With r2SCAN-D4//ωB97X-D3(BJ), we obtain for the gas-phase ligand-exchange reaction AlH(CH₃)₂ + GeH₄ → AlH₂(CH₃) + GeH₃CH₃ (remark: not checked against measurements) a reaction enthalpy ΔHr (298 K) of 19.8 kJ/mol.

Calculations on an In atom (bonded to 6 O; 3.88 Å from the defect) at interstitial H (charge -1; as H on metal; nearest metals Zn at 1.6 Å, Zn at 1.7 Å, In at 2.9 Å, In at 3.3 Å and Zn at 3.6 Å) in In-Zn-O in the amorphous phase (In:Zn at. ratio 2:1) with r²SCAN (remark: not checked against measurements; a learned potential made the glass; usually not the lowest form at this charge; includes a lasting rearrangement of the glass; without the cell's charged background, about 0.2 eV higher per unit of positive charge; with the core hole its sign may differ) yield an initial-state In 1s core-level binding energy shift relative to the In average in the defect-free film of -0.31 eV and an initial-state chemical shift of the In 1s XPS binding energy from the same atom's defect-free value of 0.04 eV.